DFT results

| compound | symmetry | method | bulk modulus [GPa] |
|---|---|---|---|
| yttrium scandium silicide (YSc2Si4) | Immm, orthorhombic | DFT (r2SCAN) | 104 |